At the SevenNet-0 (machine-learned potential) level, the (100) surface of cohenite (Fe3C) (10.0 Å thin film) shows a specific surface energy of 2.89 J m-2.
According to SevenNet-l3i5 (machine-learned potential), the (001) surface of PbSO3 (space group Pnma) (6.8 Å thin film) has a specific surface energy of 0.18 J m-2.